First-principles data

[r2SCAN + SOC] LaGeF7 [P21/c]: valence spin splitting = 0.00 meV, valence spin splitting coefficient α = 0.00 eV Å, conduction spin splitting = 0.00 meV, conduction spin splitting coefficient α = 0.00 eV Å
[r2SCAN+rVV10] B3N3Cl6 [R3]: distance to the next valence band = 0.00 eV
[r²SCAN] ZnRuCoTi [F-43m]: calculated band gap = 0.00 eV
[r²SCAN] AuCu2Y6 [Immm]: interband ε2 (3 eV) = 6.8, interband ε2 (5 eV) = 5.2